Simulation summary

crystal	space group	system	functional	remark	result
Ga2Al2P3As	Pm	at 0.5 GPa	GLLB-SC	-	average electron effective mass 0.31 m0
In5GaAs6	Cm	+4.5% shear strain between [001] and [010]	DFT (PBE)	-	mean distance to the closest neighbouring atom 2.595 Å; minimum distance from In to its nearest neighbors 2.638 Å; largest In–ligand distance in the first coordination shell 2.709 Å
B2 AlCo	Pm-3m	-	AM05	without LO-TO splitting	highest-frequency Γ mode without LO–TO splitting 346 cm^-1
MoWS2Se2	P-6m2	-	GFN1-xTB (tight binding)	-	B0 54 GPa
ZrHfPb2O6	P4/mmm	-	r2SCAN meta-GGA	-	computed bandgap energy 2.88 eV
HgZnSeTe	R3m	-	Stillinger-Weber (force field)	-	c44 20.04 GPa
In5P3As2	R3m	-	DFT (PBE)	doubtful: it includes the strain energy of another functional's geometry	formation enthalpy -0.21 eV per atom
Pb7C	Amm2	-	r2SCAN meta-GGA	-	DOS near EF (about ±0.2 eV) 0.384 states/eV per atom